{"compound": "Ta₄PtP", "space_group": "P4/mcc, no. 124", "method": "r2SCAN", "formation energy [eV/atom]": -0.57}
{"compound": "LiCuAsP₃", "space_group": "P-1, no. 2", "method": "r2SCAN+rVV10", "formation energy [eV/atom]": -0.29}
{"compound": "ZnGa₂O₄", "space_group": "R-3, no. 148", "method": "r2SCAN", "formation energy [eV/atom]": -1.96}
{"compound": "Cs₂PbMgTe₄", "space_group": "I-42m, no. 121", "method": "r2SCAN+rVV10", "formation energy [eV/atom]": -0.87}
{"compound": "Li₂CuGaF₆", "space_group": "Pnnm, no. 58", "method": "r2SCAN+D4", "formation energy [eV/atom]": -2.65}
{"compound": "La₂Al₃Th₂Si₃O₅", "space_group": "R-3m, no. 166", "method": "r2SCAN", "formation energy [eV/atom]": -2.29}
{"compound": "HfTaSi", "space_group": "P4/mbm", "method": "r2SCAN", "formation energy [eV/atom]": -0.70}
{"compound": "π-SnSe", "space_group": "P2₁3, no. 198", "system": "spin-restricted", "measured": "SnSe (Pnma): formation enthalpy -94.1 kJ/mol, or -0.488 eV/atom (298 K)", "method": "r2SCAN", "formation energy [eV/atom]": -0.44}
{"compound": "Zn₅BeSe₄Br₄", "space_group": "P222, no. 16", "method": "HSE06", "formation energy [eV/atom]": -0.97}
{"compound": "PtSnSe", "space_group": "Pbca, no. 61", "method": "r2SCAN+rVV10", "formation energy [eV/atom]": -0.63}
{"compound": "NaAlSi₈(CN₂)₆N₈", "space_group": "P2, no. 3", "method": "PBE0", "formation energy [eV/atom]": -0.65}
{"compound": "TlSbSe₂", "space_group": "C2/c, no. 15", "method": "r2SCAN+rVV10", "formation energy [eV/atom]": -0.37}